First-principles data

r²SCAN+rVV10//rev-vdW-DF2 gives cyclo[CH2CH2CHCHCH] adsorbed on Ni/Si-terminated NiSi(010) (axes b < a < c) (remark: the same calculation in rev-vdW-DF2 missed its lab check) a formation energy relative to CH4(g) and H2(g) of 3.92 eV.

r²SCAN+rVV10//rev-vdW-DF2 predicts that H2 adsorbed on Mo(110) with an O precoverage of 8.0 nm⁻² (1.12 nm² cell) (remark: the same calculation in rev-vdW-DF2 missed its lab check on clean surfaces) has a ΔE_ads (negative for stable adsorption) of -0.08 eV.